DFT results

TaS2, two-dimensional crystal, parallel-stacked bilayer with S in the hollow position | PBE+D3(BJ) | work function 5.9 eV
CoTe2, two-dimensional crystal, bilayer, 180° twist, Te on top of Co | r²SCAN | work function 5.1 eV
TiSeTe, two-dimensional crystal, two monolayers in the same orientation, selenium above tellurium | PBE+D3(BJ) (remark: doubtful) | work function 4.7 eV
IrO2, sheet, two layers, parallel, O over O | r2SCAN+D3(BJ) | work function 6.7 eV